DFT results

When Ge2Te3 [P-31m] (+0.5% uniaxial strain along [0001]) is calculated with r2SCAN+rVV10, the density of states N(E) averaged over approximately EF ± 0.2 eV is 0.363 states/eV per atom, the strain energy per atom is 0.061 meV per atom and the longitudinal stress in uniaxial tension (+) or compression (−) is 0.136 GPa.